First-principles data

Task: estimate the HSE06+D3 result for Ga6TeSe2S3 (P3m1) (+1% uniaxial strain along [1-100]).
Answer: cell length a 3.752 angstrom, c-axis lattice parameter 24.24 angstrom, ρ_calc 4.523 g cm⁻³, mean distance to the closest neighbouring atom 2.419 angstrom, distance from tellurium to the closest atom in its first coordination shell 2.577 angstrom and maximum first-shell bond length around tellurium 2.580 angstrom